Computed values

According to HSEsol, a (101̄0)-oriented hexagonal Ba-Cu-Al compound BaCu₂Al surface (P6₃/mmc, hexagonal) (3.7 Å thick) (remark: doubtful) has a work function φ of 3.53 eV.
According to vdW-DF-cx, the (10-11) surface of Sc4Ir2Si (R-3m) (15.4 Å film) has a work function φ of 2.17 eV.
According to r2SCAN, the (110) surface of Au2AgZn (P4/mmm) (8.3 Å film) has a work function φ of 4.55 eV.
According to HSE06, a (110) film of Ti-Ta-Mo compound Ti₂TaMo₃ (ca. 9 Å thick, outermost titanium exchanged for niobium) has a work function φ of 4.65 eV.
At the optB88-vdW level, a (100)-oriented tetragonal Mg-Pt-Cu compound Mg₄PtCu surface (I422, tetragonal) (6.4 Å thick) shows a work function φ of 3.44 eV.
According to BEEF-vdW, the (10-10) surface of NiAuIn2 (P-3m1) (3.6 Å film) has a work function φ of 4.21 eV.
At the HSE06 level, the (110) surface of WMoGe2Si2 (P4/mmm) (6.9 Å film) shows a work function φ of 4.38 eV.
According to r2SCAN+SOC, a (100)-oriented tetragonal calcium palladium gallium germanide CaPdGa₂Ge surface (I4mm, tetragonal) (6.2 Å thick) has a work function φ of 4.01 eV.
According to r2SCAN+SOC, a (110)-oriented tetragonal vanadium tungsten silicide VW₂Si₆ surface (I4/mmm, tetragonal) (9.0 Å thick) has a work function φ of 4.26 eV.
At the PBEsol level, a neutral antimony vacancy defect in a sheet of Cu₂Sb₂Se₅ (36-atom simulation cell) (remark: doubtful) shows a work function φ of 5.36 eV.
At the r2SCAN+SOC level, a (112̄0)-oriented Zr₂PbC MAX phase surface (5.1 Å thick) shows a work function φ of 3.25 eV.
At the PBEsol level, a (100)-oriented tetragonal strontium rhodium germanide SrRhGe₃ surface (I4mm, tetragonal) (6.6 Å thick) shows a work function φ of 3.84 eV.
At the r2SCAN level, the (11-20) surface of ScSe (P-6m2) (12.6 Å film) shows a work function φ of 3.29 eV.
At the rev-vdW-DF2 level, a (001) film of Pd-Au-Ag compound Pd₂Au₅Ag₂ (around 8 Å in thickness, indices relative to the ordered structure's axes, outermost Au exchanged for Hg) shows a work function φ of 4.63 eV.
According to r2SCAN+rVV10, a (101̄1)-oriented rhombohedral tungsten telluride W₃Te₄ surface (R3̄, rhombohedral) (14.1 Å thick) has a work function φ of 5.03 eV.
According to PBEsol, tin at the arsenic position in a sheet of MnAsS₄ (1 of 6 replaced) has a work function φ of 5.61 eV.